First-principles data

According to r²SCAN, MoMnCl5 in C2/c has a net magnetization of 0.29 μB/atom.